* lanthanum-doped GaN, hexagonal BN-like polymorph with planarity enforced, 4.17% cation-site doping, stress-free, Ga46La2N48 SQS supercell, one configuration: r2SCAN (remark: not checked against measurements) cell length a 3.338 Å, cell length c 4.818 Å
* Ru(0001) (clean surface), reaction C4H10N* + H2O → BuNH2 + OH* at a full inhibitor layer of butylamine (bound by BuNH2 → C4H10N* + ½ H2; 2.5 per nm²), A = 1.57 nm² per cell: rev-vdW-DF2//r2SCAN+rVV10 (remark: r2SCAN+rVV10 missed its lab check on layers' densities and losses) reaction energy before product desorption, relative to the separated reactants -0.87 eV, overall reaction energy, separated reactants to separated products 0.30 eV, energy of desorption of the volatile product 1.17 eV